DFT results

With HSEsol, we obtain for PbZrO3 (Amm2) (+2.4% biaxial strain in the (001) plane) a calculated smallest valence-to-conduction band gap at the same k-point of 3.824 eV.
With HSE06@PBE, we obtain for Ga2B2N3P (No. 8) a calculated smallest valence-to-conduction band gap at the same k-point of 2.010 eV.
Calculations on a free-standing 2D crystal of BiSbTe3 with HSE06@PBE yield a calculated smallest valence-to-conduction band gap at the same k-point of 1.441 eV.
Calculations on alpha-GaN (at 12 GPa) with PBEsol yield a calculated smallest valence-to-conduction band gap at the same k-point of 2.272 eV. Experimentally, GaN (P63mc) at ambient pressure has a band gap of 3.39 eV (bulk).
With HSE06@PBE, we obtain for ordered Mg0.75Zn0.25S0.5Se0.5 (No. 139) (ε_[100] = +1.5%, uniaxial) a calculated smallest valence-to-conduction band gap at the same k-point of 1.974 eV.
With PBEsol, we obtain for KLaSn2O6 (No. 123) ([110]–[001] shear strain: +6.75%) a calculated smallest valence-to-conduction band gap at the same k-point of 1.993 eV.
Calculations on SnC (No. 194) with rev-vdW-DF2 (remark: doubtful: the gap is so narrow that the bands may be crossed or inverted) yield a calculated smallest valence-to-conduction band gap at the same k-point of 0.158 eV.
With r²SCAN+D3(BJ), we obtain for LaYAl2O6 (No. 121) (+2% (100) biaxial strain) a calculated smallest valence-to-conduction band gap at the same k-point of 3.986 eV.